HSE06 on r2SCAN geometries predicts that an In atom (neighbours O at 2.02, 2.08, 2.13, 2.25 and 2.30 Å; nearest metal Zn at 2.98 Å; 5.04 Å from the defect) at an O vacancy (charge +1; the missing O was bonded to 1 In, 1 Ga and 1 Zn; nearest metals Ga at 1.9 Å, Zn at 2.3 Å, In at 2.5 Å, Zn at 3.2 Å and In at 3.4 Å) in glassy InGaZnO4 (remark: not checked against measurements; a learned potential made the glass; it may ionize in a larger cell; this method's Ga and In couplings were 30 to 70% too small in two measured radicals; the isotropic part lacks core polarization; this form is never the stable one in HSE06) has a ¹¹⁵In isotropic hyperfine coupling constant of 258 MHz, a smallest-magnitude eigenvalue of the In-115 hyperfine matrix of 253 MHz, a second-strongest principal hyperfine coupling to the indium-115 nucleus of 253 MHz and an A_max(¹¹⁵In) (hyperfine principal value of largest magnitude) of 267 MHz.